Simulation summary

1. Y6ZnIn2 (P-62m): r2SCAN main component V_zz of the EFG tensor at Zn 3.62 ×10²¹ V/m², η of the EFG at Zn 0.00, Zn NQCC (absolute value) 10.7 MHz, highest ν_NQR(Zn) 3.21 MHz, main component V_zz of the EFG tensor at In 17.6 ×10²¹ V/m², η of the EFG at In 0.00
2. C6H6IN (P3_2): r2SCAN+rVV10 C 2p PDOS per atom integrated over occupied states 2.8, VBM-referenced center of mass of the occupied C 2p partial DOS -5.07 eV, H 1s PDOS per atom integrated over occupied states 0.6, VBM-referenced center of mass of the occupied H 1s partial DOS -6.55 eV, N 2p PDOS per atom integrated over occupied states 4.1, VBM-referenced center of mass of the occupied N 2p partial DOS -5.68 eV